DFT results

1. otherwise H-terminated Si(110), band of the Si-H stretch of SiH bonded to Ge and two Si (one mode per cell) at the reacting site after the step SiH2Cl2(g) → SiH2Cl* + Cl* (at two bonded surface atoms (bare Ge and bare Ge)), A_cell = 1.3 nm²: r2SCAN+rVV10 (remark: the product may have lower forms) average length of the stretching bonds 1.491 Å, interatomic force constant along the bond axis, from the Cartesian Hessian 16.2 eV/Å²
2. SiO2 (amorphous, surface OH: 4.1 nm⁻²), band of the antisymmetric C-H stretch of CH3 bonded to N (the lower in wavenumber of 2 such; one mode per cell) at the reacting site after the step O-H* + SiMe3(NMe2) → O-SiMe2(NMe2)* + CH4, A_cell = 1.5 nm²: r2SCAN+rVV10 (remark: one small patch, and a learned potential made the glass; the product may have lower forms) average length of the stretching bonds 1.096 Å